DFT results

1. Fe₂TiO₅ (ferric titanate) in C2/c: PBEsol+DMFT largest long-lived d-shell local moment in the paramagnetic state 4.665 μB, max. d-shell μ_inst 4.698 μB